crystal & case & theory & remark & nuclear stopping cross section at 230 eV [eV Å²] & nuclear stopping cross section at 691 eV [eV Å²] & nuclear stopping cross section at 2303 eV [eV Å²] & nuclear stopping cross section at 6908 eV [eV Å²] \\
\hline
La + Ta system (two neutral atoms in free space) & lowest state found, repulsive part of V(R), classical collision of moving Ta with stationary La, lab-frame projectile energy & scalar-relativistic r2SCAN & not checked against measurements & 628 & 1250 & 2420 & 4110 \\